Computed values

Within r2SCAN+U, hexagonal copper scandium aluminum oxide Cu₃Sc₂AlO₆ [P6₃/mcm] is found to have a highest zone-centre vibrational wavenumber excluding the longitudinal-optical (LO) shift of 761 cm-1, a ratio of strongest-line to total infrared intensity (I_max/I_tot) of 47 %, an IR intensity of the strongest mode of 4034 km/mol per formula unit, a volume-normalized sum of all IR mode intensities of 60.82 km/mol per Å³ and a position of the strongest IR band of 358 cm-1.
monoclinic Hg₂SO₄ [P2/c] was studied in r2SCAN+rVV10, where its highest zone-centre vibrational wavenumber excluding the longitudinal-optical (LO) shift equals 1184 cm-1, its scattering efficiency S of the strongest band at Raman shifts from 120 to 400 cm⁻¹ equals 323.6 10⁻⁹ per cm and steradian, its peak area of the strongest Raman mode in the 120–400 cm⁻¹ region normalized to the area of the entire spectrum equals 27 % and its total Raman efficiency S_tot in the 120–400 cm⁻¹ window without LO lines equals 693.2 10⁻⁹ per cm and steradian.
tetragonal lithium copper oxide LiCuO [I4/mmm] was studied in r2SCAN+U, where its highest zone-centre vibrational wavenumber excluding the longitudinal-optical (LO) shift equals 620 cm-1, its ratio of strongest-line to total infrared intensity (I_max/I_tot) equals 48 %, its IR intensity of the strongest mode equals 520 km/mol per formula unit, its volume-normalized sum of all IR mode intensities equals 32.12 km/mol per Å³ and its position of the strongest IR band equals 582 cm-1.
orthorhombic iron arsenide FeAs₂ [Pnnm] was studied in r²SCAN, where its highest zone-centre vibrational wavenumber excluding the longitudinal-optical (LO) shift equals 338 cm-1, its ratio of strongest-line to total infrared intensity (I_max/I_tot) equals 45 %, its IR intensity of the strongest mode equals 1127 km/mol per formula unit, its volume-normalized sum of all IR mode intensities equals 55.61 km/mol per Å³ and its position of the strongest IR band equals 240 cm-1.
Within r²SCAN, orthorhombic barium palladium antimonide BaPd₄Sb₃ [Cmcm] is found to have a highest zone-centre vibrational wavenumber excluding the longitudinal-optical (LO) shift of 203 cm-1, a minimum optical vibrational frequency of 10 cm-1 and a frequency ω for in-phase motion of barium and its periodic copies of 74 cm-1.
tetragonal cerium titanium oxide CeTiO₄ [I4₁/amd] was studied in r2SCAN+U, where its highest zone-centre vibrational wavenumber excluding the longitudinal-optical (LO) shift equals 832 cm-1, its ratio of strongest-line to total infrared intensity (I_max/I_tot) equals 46 %, its IR intensity of the strongest mode equals 4510 km/mol per formula unit, its volume-normalized sum of all IR mode intensities equals 115.09 km/mol per Å³ and its position of the strongest IR band equals 620 cm-1.
Within r2SCAN+U, triclinic zinc manganese oxide Zn₃Mn₅O₈ [P1] is found to have a highest zone-centre vibrational wavenumber excluding the longitudinal-optical (LO) shift of 530 cm-1, a ratio of strongest-line to total infrared intensity (I_max/I_tot) of 34 %, an IR intensity of the strongest mode of 2790 km/mol per formula unit and a volume-normalized sum of all IR mode intensities of 40.01 km/mol per Å³.
tetragonal strontium nickel antimonide SrNi₂Sb₄ [I4/mmm] was studied in r²SCAN, where its highest zone-centre vibrational wavenumber excluding the longitudinal-optical (LO) shift equals 228 cm-1, its minimum optical vibrational frequency equals 32 cm-1 and its frequency ω for in-phase motion of strontium and its periodic copies equals 70 cm-1.